Computed values

HISS run on V_O + N near the interface of a-Al₂O₃ on a-InGa₃Zn₂O₈, distance from interface 1 into the amorphous InGa₃Zn₂O₈: 2.6 Å (remark: one site in one model; includes a wider rearrangement of the stack; a lower structure may be missing; not checked against measurements) finished: energy gain on capture of a free N atom (positive if bound) without change of the charge state +2 = 2.64 eV, binding energy of N relative to a free N atom (positive if bound), Fermi level at the VBM of amorphous InGa₃Zn₂O₈ = 2.64 eV, N binding energy with EF at midgap of a-InGa₃Zn₂O₈ (free-atom reference, positive = bound) = 2.82 eV
HISS run on V_O + N near the interface of a-SiO₂ on a-InGaZnO₄, distance from interface 1 into the amorphous InGaZnO₄: 2.2 Å (remark: one site in one model; a lower structure may be missing; includes a wider rearrangement of the stack; not checked against measurements) finished: energy gain on capture of a free N atom (positive if bound) without change of the charge state +2 = 2.29 eV